DFT results

crystal & space group & functional & remark & result & expt. \\
\hline
Sc$_2$Cu$_2$GeSn & No. 156 & PET-OMAD-S (machine-learned potential) & - & elastic modulus C$_{44}$ 73.21 GPa; Voigt-Reuss-Hill Poisson ratio ν$_{VRH}$ 0.231; polycrystalline longitudinal sound velocity 5.295 km/s; transverse acoustic velocity v$_T$ in polycrystalline form 3.131 km/s; Debye temperature Θ$_D$ from the average sound velocity 400.2 K & - \\
TiNi$_2$Cu & No. 119 & SevenNet-l3i5 (machine-learned potential) & - & elastic modulus C$_{44}$ 80.92 GPa; Voigt-Reuss-Hill Poisson ratio ν$_{VRH}$ 0.355; polycrystalline longitudinal sound velocity 5.604 km/s; transverse acoustic velocity v$_T$ in polycrystalline form 2.656 km/s; Debye temperature Θ$_D$ from the average sound velocity 387.8 K & - \\
Ag$_3$AuSe$_2$ & No. 155 & DFT-PBEsol & - & elastic modulus C$_{44}$ 0.55 GPa & - \\
Ag$_8$SeF$_6$ & No. 148 & SevenNet-0 (machine-learned potential) & - & elastic modulus C$_{44}$ 17.15 GPa; Voigt-Reuss-Hill Poisson ratio ν$_{VRH}$ 0.393; polycrystalline longitudinal sound velocity 3.063 km/s; transverse acoustic velocity v$_T$ in polycrystalline form 1.285 km/s; Debye temperature Θ$_D$ from the average sound velocity 171.9 K & - \\
TaNi$_6$In & No. 123 & MACE-MPA-0 (machine-learned potential) & - & elastic modulus C$_{44}$ 110.5 GPa; Voigt-Reuss-Hill Poisson ratio ν$_{VRH}$ 0.282; polycrystalline longitudinal sound velocity 5.320 km/s; transverse acoustic velocity v$_T$ in polycrystalline form 2.932 km/s; Debye temperature Θ$_D$ from the average sound velocity 417.1 K & - \\
Sn$_2$AsS & No. 166 & SevenNet-0 (machine-learned potential) & - & elastic modulus C$_{44}$ 31.33 GPa; Voigt-Reuss-Hill Poisson ratio ν$_{VRH}$ 0.290; polycrystalline longitudinal sound velocity 3.535 km/s; transverse acoustic velocity v$_T$ in polycrystalline form 1.922 km/s; Debye temperature Θ$_D$ from the average sound velocity 220.1 K & - \\
ordered Sr$_{0.25}$Ca$_{0.75}$S & No. 123 & PET-OMat-S (machine-learned potential) & - & elastic modulus C$_{44}$ 31.06 GPa; Voigt-Reuss-Hill Poisson ratio ν$_{VRH}$ 0.225; polycrystalline longitudinal sound velocity 6.049 km/s; transverse acoustic velocity v$_T$ in polycrystalline form 3.603 km/s; Debye temperature Θ$_D$ from the average sound velocity 408.4 K & - \\
Ta$_2$Ni$_3$Rh & No. 166 & DFT-PBEsol & - & elastic modulus C$_{44}$ 116.3 GPa; Voigt-Reuss-Hill Poisson ratio ν$_{VRH}$ 0.304; polycrystalline longitudinal sound velocity 5.510 km/s; transverse acoustic velocity v$_T$ in polycrystalline form 2.922 km/s; Debye temperature Θ$_D$ from the average sound velocity 411.9 K & - \\
Ag2MnPbTe4 & I-42m & SevenNet-l3i5 (machine-learned potential) & - & elastic modulus C$_{44}$ 9.69 GPa; Voigt-Reuss-Hill Poisson ratio ν$_{VRH}$ 0.396; polycrystalline longitudinal sound velocity 2.652 km/s; transverse acoustic velocity v$_T$ in polycrystalline form 1.100 km/s; Debye temperature Θ$_D$ from the average sound velocity 113.7 K & - \\
Ba$_2$MoCuN & No. 123 & MACE-MPA-0 (machine-learned potential) & - & elastic modulus C$_{44}$ 18.27 GPa; Voigt-Reuss-Hill Poisson ratio ν$_{VRH}$ 0.266; polycrystalline longitudinal sound velocity 3.739 km/s; transverse acoustic velocity v$_T$ in polycrystalline form 2.113 km/s; Debye temperature Θ$_D$ from the average sound velocity 234.1 K & - \\
TaRuNiCu & No. 119 & MACE-MPA-0 (machine-learned potential) & - & elastic modulus C$_{44}$ 118.5 GPa; Voigt-Reuss-Hill Poisson ratio ν$_{VRH}$ 0.339; polycrystalline longitudinal sound velocity 5.347 km/s; transverse acoustic velocity v$_T$ in polycrystalline form 2.641 km/s; Debye temperature Θ$_D$ from the average sound velocity 369.0 K & - \\
CsNaSn$_2$Cl$_6$ & No. 146 & PET-MAD-S 1.6 (machine-learned potential) & - & elastic modulus C$_{44}$ 4.89 GPa; Voigt-Reuss-Hill Poisson ratio ν$_{VRH}$ 0.367; polycrystalline longitudinal sound velocity 1.984 km/s; transverse acoustic velocity v$_T$ in polycrystalline form 0.909 km/s; Debye temperature Θ$_D$ from the average sound velocity 94.84 K & - \\
Cd3Zn3S4Se2 & P3m1 & MACE-MPA-0 (machine-learned potential) & - & elastic modulus C$_{44}$ 16.48 GPa; Voigt-Reuss-Hill Poisson ratio ν$_{VRH}$ 0.336; polycrystalline longitudinal sound velocity 4.176 km/s; transverse acoustic velocity v$_T$ in polycrystalline form 2.075 km/s; Debye temperature Θ$_D$ from the average sound velocity 239.0 K & - \\
chalcopyrite CuGaS2 & I-42d & DFT-r2SCAN & - & elastic modulus C$_{44}$ 54.08 GPa; maximum phonon frequency at Γ (simulation cell) 360.4 1/cm; Voigt-Reuss-Hill Poisson ratio ν$_{VRH}$ 0.305; polycrystalline longitudinal sound velocity 5.587 km/s; transverse acoustic velocity v$_T$ in polycrystalline form 2.958 km/s; Debye temperature Θ$_D$ from the average sound velocity 371.5 K & Debye temperature 356 K (limit T to 0 K) \\
GaAu2Sb & R-3m & PET-OMAD-S (machine-learned potential) & doubtful: it relaxed to a cell whose proportions differ from the given one's by over 8% & elastic modulus C$_{44}$ 37.25 GPa; Voigt-Reuss-Hill Poisson ratio ν$_{VRH}$ 0.398; polycrystalline longitudinal sound velocity 3.289 km/s; transverse acoustic velocity v$_T$ in polycrystalline form 1.353 km/s; Debye temperature Θ$_D$ from the average sound velocity 167.9 K & - \\
Ba2CuZnO4 & P4/mmm & SevenNet-l3i5 (machine-learned potential) & - & elastic modulus C$_{44}$ 16.48 GPa; Voigt-Reuss-Hill Poisson ratio ν$_{VRH}$ 0.294; polycrystalline longitudinal sound velocity 4.218 km/s; transverse acoustic velocity v$_T$ in polycrystalline form 2.280 km/s; Debye temperature Θ$_D$ from the average sound velocity 288.6 K & - \\